DFT results

We ran r²SCAN ΔSCF on r²SCAN+rVV10 geometries on a surface Hf atom (bonded to 5 O and N, and to O of the adsorbate; 1.2 Å below the adsorbate-free surface's top heavy atom) beside intact adsorbed iPrOH on aminated m-HfO2(001) surface with bridging NH2 and bridging OH coverages of 3.8 and 3.8 nm⁻², respectively (coverage 0.95 × 10¹⁴ cm⁻²) (remark: its lab check passed, but had no case like this; the surface is metastable, as it has a lower form; its calibration, in a metal, may not carry over; less sure for a transition metal in a compound) and found that its Hf 4f7/2 BE (vs. E_vac of the adsorbate-free surface, one-point calibration to experiment) is 20.65 eV.